Relaxed structures from a DFT study of the reaction O-H* + O-Zr(C5H5)(NMe2)2* → (O)2Zr(C5H5)(NMe2)* + HNMe2 (later ligand exchange; following O-H* + ZrCp(NMe2)3 → O-Zr(C5H5)(NMe2)2* + HNMe2; the grafted Zr is bonded to two O of the surface) on hydroxylated monoclinic HfO2(-111), with 2.3 terminal OH and 2.3 bridging OH per nm²

They can include metastable forms and reference structures, such as a clean host or a free molecule. Learned potentials proposed many of the starting structures, and made any amorphous part.

A slab (C7H21Hf36NO78Zr), relaxed in r2SCAN+rVV10 with the first 45 atoms held:
144
Lattice="11.8704 0 0 -4.9449 11.0328 0 0 0 27.5" pbc="T T F"
H 5.751 0.775 6.004
H 0.148 4.439 6
H 6.411 8.122 6.001
O 6.536 0.742 6.556
O 0.933 4.409 6.553
O 7.196 8.091 6.554
H 7.313 2.317 6.789
H 1.708 5.995 6.787
H -3.897 9.674 6.787
O 7.827 3.063 7.194
O 2.221 6.74 7.193
O -3.384 10.418 7.194
O 10.59 0.437 7.717
O 4.985 4.115 7.717
O -0.62 7.793 7.717
O 4.18 0.523 7.891
O -1.425 4.201 7.891
O 4.84 7.878 7.891
O 1.743 1.992 8.309
Hf 9.5 2.307 8.263
O 8.008 5.67 8.308
Hf 3.895 5.984 8.263
O 2.403 9.348 8.307
Hf -1.71 9.662 8.263
Hf 6.26 0.164 8.485
O 8.253 0.694 8.528
Hf 3.756 2.563 8.468
Hf 0.655 3.841 8.484
O 2.648 4.372 8.528
Hf -1.849 6.241 8.467
Hf 6.92 7.519 8.484
O -2.957 8.05 8.527
Hf 4.416 9.918 8.467
Hf 0.508 0.409 8.787
Hf 6.774 4.087 8.787
Hf 1.168 7.764 8.787
O 5.817 2.116 9.188
O 0.213 5.793 9.187
O 6.478 9.47 9.187
O -0.556 2.245 9.378
O 5.71 5.923 9.378
O 0.104 9.6 9.378
O 8.502 3.201 9.728
O 2.897 6.879 9.728
O -2.708 10.556 9.728
O 3.696 2.76 10.431
O -1.906 6.46 10.44
O 4.367 10.134 10.436
O 6.621 0.151 10.789
O 1.002 3.833 10.789
O 7.284 7.515 10.797
O 0.203 0.295 10.939
O 6.463 3.972 10.933
O 0.87 7.654 10.947
Hf 5.495 1.976 11.291
Hf -0.142 5.676 11.333
Hf 6.161 9.328 11.298
Hf -0.267 2.28 11.538
Hf 5.998 5.965 11.517
Hf 0.4 9.632 11.544
O 4.226 0.414 11.613
O -1.386 4.082 11.604
O 4.877 7.771 11.591
O 9.63 1.679 11.694
Hf 8.515 3.492 11.745
O 4.011 5.355 11.669
O -1.572 9.041 11.697
Hf 2.907 7.165 11.755
Hf -2.699 10.85 11.75
Hf 8.366 0.112 11.995
Hf 2.742 3.795 11.971
Hf -2.811 7.464 12.033
O 1.752 1.799 12.343
O 8.021 5.471 12.324
O 2.452 9.142 12.354
O 7.242 1.957 12.513
O 1.614 5.624 12.537
O -3.962 9.308 12.526
O 4.53 2.99 12.832
O -1.071 6.638 12.904
O 5.209 10.349 12.854
O 5.959 6.236 13.538
O -0.272 2.566 13.589
O 0.434 9.928 13.56
O 8.833 3.564 13.937
O 3.198 7.191 13.93
O -2.412 10.929 13.91
O 2.4 3.656 14.069
O -3.18 7.33 14.131
O 3.084 11.008 14.106
Hf 7.671 5.349 14.446
Hf 1.477 1.684 14.509
Hf 2.151 9.023 14.504
O 5.61 1.409 14.765
Hf 7.612 1.94 14.807
Hf 4.481 3.218 14.782
Hf 1.96 5.599 14.795
O 6.261 8.746 14.752
Hf -3.618 9.299 14.813
Hf 5.155 10.548 14.818
O 6.483 3.755 14.938
O -0.096 5.088 14.917
O 0.245 0.093 15.017
Hf -1.132 6.944 15.018
O 0.912 7.452 15.035
Hf -0.59 10.851 14.99
Hf -1.256 3.414 15.061
Hf 5.037 7.125 15.053
O -1.502 8.992 15.267
O 9.678 1.542 15.368
O 4.056 5.234 15.385
O 3.268 1.682 15.577
O 3.927 9.001 15.59
O 9.258 5.398 15.782
O 6.689 6.322 16.027
O 0.426 2.674 16.117
O 1.093 10.084 16.096
H 0.964 3.418 16.504
H 1.645 10.775 16.511
O 1.832 4.879 16.704
O -3.726 8.66 16.726
O 7.432 1.611 16.792
H 2.694 4.795 17.12
H 6.622 1.852 17.247
Zr 8.258 6.84 17.31
N -1.346 7.02 17.348
H -1.145 4.921 17.646
H -1.373 9.1 17.69
H 0.242 8.375 17.754
H 0.347 5.829 17.858
C -0.73 5.861 18.021
C -0.813 8.222 18.005
H 6.258 4.684 18.556
H 5.431 7.234 18.709
C 6.821 5.508 18.969
C 6.39 6.856 19.034
H -0.912 5.89 19.102
H -0.888 8.137 19.097
H 8.749 4.557 19.537
C 8.136 5.445 19.471
C 7.437 7.625 19.588
H 7.426 8.693 19.742
C 8.521 6.757 19.846
H -2.402 7.044 20.273

A slab (C7H21Hf36NO78Zr), relaxed in r2SCAN+rVV10 with the first 45 atoms held:
144
Lattice="11.8704 0 0 -4.9449 11.0328 0 0 0 27.5" pbc="T T F"
H 5.751 0.775 6.004
H 0.148 4.439 6
H 6.411 8.122 6.001
O 6.536 0.742 6.556
O 0.933 4.409 6.553
O 7.196 8.091 6.554
H 7.313 2.317 6.789
H 1.708 5.995 6.787
H -3.897 9.674 6.787
O 7.827 3.063 7.194
O 2.221 6.74 7.193
O -3.384 10.418 7.194
O 10.59 0.437 7.717
O 4.985 4.115 7.717
O -0.62 7.793 7.717
O 4.18 0.523 7.891
O -1.425 4.201 7.891
O 4.84 7.878 7.891
O 1.743 1.992 8.309
Hf 9.5 2.307 8.263
O 8.008 5.67 8.308
Hf 3.895 5.984 8.263
O 2.403 9.348 8.307
Hf -1.71 9.662 8.263
Hf 6.26 0.164 8.485
O 8.253 0.694 8.528
Hf 3.756 2.563 8.468
Hf 0.655 3.841 8.484
O 2.648 4.372 8.528
Hf -1.849 6.241 8.467
Hf 6.92 7.519 8.484
O -2.957 8.05 8.527
Hf 4.416 9.918 8.467
Hf 0.508 0.409 8.787
Hf 6.774 4.087 8.787
Hf 1.168 7.764 8.787
O 5.817 2.116 9.188
O 0.213 5.793 9.187
O 6.478 9.47 9.187
O -0.556 2.245 9.378
O 5.71 5.923 9.378
O 0.104 9.6 9.378
O 8.502 3.201 9.728
O 2.897 6.879 9.728
O -2.708 10.556 9.728
O 3.712 2.795 10.434
O -1.905 6.461 10.432
O 4.377 10.134 10.44
O 6.63 0.162 10.805
O 1.008 3.837 10.797
O 7.292 7.536 10.802
O 6.461 3.972 10.946
O 0.862 7.66 10.946
O 0.207 0.293 10.958
Hf 5.499 1.985 11.291
Hf -0.125 5.669 11.327
Hf 6.156 9.325 11.272
O 4.221 0.423 11.529
Hf 5.998 5.979 11.527
O 4.867 7.767 11.548
Hf -0.284 2.295 11.585
O -1.397 4.083 11.553
Hf 0.388 9.644 11.582
O 9.619 1.651 11.699
Hf 8.518 3.487 11.735
O 4.037 5.354 11.736
O -1.592 9.059 11.717
Hf -2.674 10.902 11.737
Hf 2.895 7.172 11.762
Hf 8.359 0.09 12.01
Hf 2.742 3.802 11.983
Hf -2.774 7.439 12.01
O 1.75 1.834 12.338
O 8.02 5.479 12.313
O 2.431 9.147 12.338
O 1.616 5.637 12.524
O 7.227 1.942 12.556
O -3.959 9.319 12.561
O 4.509 2.893 12.874
O -1.061 6.643 12.877
O 5.216 10.231 12.887
O 6.024 6.404 13.549
O -0.3 2.589 13.613
O 0.393 9.996 13.588
O 8.86 3.525 13.819
O 3.151 7.196 13.942
O -2.351 10.995 13.879
O 2.423 3.71 14.076
O -3.18 7.331 14.134
O 3.059 11.002 14.102
Hf 7.742 5.357 14.42
Hf 1.441 1.75 14.493
Hf 2.114 9.09 14.503
Hf -3.54 9.357 14.581
Hf 7.672 1.995 14.737
O 6.476 3.827 14.72
Hf 4.494 3.267 14.809
Hf 1.919 5.607 14.836
Hf 5.212 10.504 14.83
O -0.059 5.048 14.87
O 0.31 0.083 14.973
Hf -1.2 6.805 15.054
Hf 5.003 7.138 15.056
O 9.731 1.398 15.204
O 5.72 1.506 15.159
Hf -1.393 3.414 15.2
O 0.9 7.485 15.241
O 6.451 8.738 15.172
Hf -0.594 10.951 15.191
O -1.622 9.031 15.347
O 4.081 5.282 15.42
O 3.248 1.761 15.543
O 9.414 5.263 15.549
O 3.968 8.974 15.538
O 1.101 9.959 16.038
O 0.379 2.663 16.143
O 6.635 6.2 16.126
O 8.517 2.964 16.448
H 0.91 3.404 16.54
H 7.186 6.795 16.646
O 1.801 4.878 16.736
H 8.086 3.731 16.841
O -1.105 7.125 17.038
H 2.648 4.806 17.185
Zr 0.101 8.612 17.269
H -2.91 9.653 17.396
N -1.019 10.597 17.446
H 1.965 0.399 17.566
H 3.003 7.453 17.736
C -2.426 10.525 17.848
H 5.613 0.735 17.942
H 4.078 1.632 17.879
C 4.547 0.683 18.168
C 2.213 7.805 18.386
H 2.68 9.975 18.581
H 0.986 5.978 18.697
C 2.058 9.134 18.848
C 1.17 7.015 18.929
H -2.521 10.41 18.936
H 4.423 0.579 19.252
C 0.896 9.171 19.645
C 0.35 7.861 19.695
H -0.555 7.568 20.205
H 0.503 10.038 20.151

A slab (C7H21Hf36NO78Zr), relaxed in r2SCAN+rVV10 with the first 45 atoms held:
144
Lattice="11.8704 0 0 -4.9449 11.0328 0 0 0 27.5" pbc="T T F"
H 5.751 0.775 6.004
H 0.148 4.439 6
H 6.411 8.122 6.001
O 6.536 0.742 6.556
O 0.933 4.409 6.553
O 7.196 8.091 6.554
H 7.313 2.317 6.789
H 1.708 5.995 6.787
H -3.897 9.674 6.787
O 7.827 3.063 7.194
O 2.221 6.74 7.193
O -3.384 10.418 7.194
O 10.59 0.437 7.717
O 4.985 4.115 7.717
O -0.62 7.793 7.717
O 4.18 0.523 7.891
O -1.425 4.201 7.891
O 4.84 7.878 7.891
O 1.743 1.992 8.309
Hf 9.5 2.307 8.263
O 8.008 5.67 8.308
Hf 3.895 5.984 8.263
O 2.403 9.348 8.307
Hf -1.71 9.662 8.263
Hf 6.26 0.164 8.485
O 8.253 0.694 8.528
Hf 3.756 2.563 8.468
Hf 0.655 3.841 8.484
O 2.648 4.372 8.528
Hf -1.849 6.241 8.467
Hf 6.92 7.519 8.484
O -2.957 8.05 8.527
Hf 4.416 9.918 8.467
Hf 0.508 0.409 8.787
Hf 6.774 4.087 8.787
Hf 1.168 7.764 8.787
O 5.817 2.116 9.188
O 0.213 5.793 9.187
O 6.478 9.47 9.187
O -0.556 2.245 9.378
O 5.71 5.923 9.378
O 0.104 9.6 9.378
O 8.502 3.201 9.728
O 2.897 6.879 9.728
O -2.708 10.556 9.728
O 3.712 2.772 10.437
O -1.903 6.457 10.422
O 4.355 10.13 10.434
O 6.621 0.172 10.805
O 1.02 3.804 10.795
O 7.273 7.522 10.779
O 0.208 0.303 10.949
O 6.469 3.972 10.945
O 0.858 7.659 10.942
Hf 5.499 1.98 11.292
Hf -0.098 5.639 11.269
Hf 6.148 9.336 11.279
O -1.379 4.081 11.549
Hf 5.986 5.965 11.534
O 4.219 0.417 11.576
Hf -0.284 2.273 11.597
O 4.874 7.767 11.583
Hf 0.399 9.646 11.581
O 9.611 1.672 11.698
Hf 8.526 3.507 11.73
O 4.025 5.348 11.707
O -1.573 9.037 11.719
Hf 2.891 7.192 11.772
Hf -2.683 10.854 11.766
Hf 8.347 0.097 12.013
Hf 2.757 3.791 11.98
Hf -2.848 7.482 11.96
O 8.036 5.499 12.314
O 1.778 1.777 12.387
O 2.401 9.156 12.363
O 1.618 5.628 12.496
O -3.979 9.322 12.513
O 7.239 1.969 12.574
O -1.07 6.622 12.801
O 5.182 10.304 12.837
O 4.554 2.931 12.869
O -0.281 2.567 13.619
O 6.009 6.277 13.559
O 0.372 10.033 13.605
O 8.89 3.591 13.833
O 3.218 7.161 13.914
O -2.363 10.85 14.02
O 2.44 3.695 14.06
O -3.144 7.376 14.067
O 3.05 11.018 14.115
Hf 7.772 5.407 14.441
Hf 1.458 1.694 14.508
Hf 2.044 9.109 14.62
Hf 7.716 2.038 14.74
Hf -1.058 6.786 14.743
Hf 4.528 3.286 14.804
O 6.531 3.856 14.82
O -0.017 5.009 14.816
Hf 1.99 5.589 14.788
O 6.289 8.717 14.782
Hf -3.646 9.312 14.769
Hf 5.135 10.506 14.786
O 0.902 7.396 14.938
O 0.235 0.085 14.973
Hf 4.98 7.142 15.024
O 9.721 1.434 15.188
O 5.763 1.528 15.171
Hf -1.361 3.428 15.194
Hf -0.463 10.966 15.216
O 3.298 1.779 15.496
O 4.081 5.252 15.45
O -1.463 8.788 15.49
O -2.352 5.399 15.566
O 3.928 8.973 15.584
O 0.412 2.674 16.15
O 6.703 6.358 16.113
O 1.029 9.953 16.084
O 8.611 3.047 16.455
H 0.928 3.429 16.526
H 7.2 7.078 16.536
O 1.738 5.027 16.746
H 8.161 3.811 16.832
O -3.696 8.995 16.823
H 2.556 4.994 17.249
H -0.189 6.11 17.354
Zr -1.883 8.918 17.444
H 1.59 0.455 17.478
N -1.296 10.937 17.655
H 2.686 1.791 17.813
C 2.488 0.738 18.029
H 5.072 1.422 18.053
C -0.69 6.758 18.066
H 9.099 5.967 18.173
H 0.745 10.802 18.18
C 4.827 0.4 18.377
C -2.02 6.643 18.555
H 0.982 8.096 18.664
C -0.033 7.761 18.822
H 2.28 0.642 19.103
H 4.623 0.439 19.454
C -2.186 7.589 19.587
C -0.955 8.284 19.751
H -3.094 7.763 20.147
H -0.761 9.074 20.462
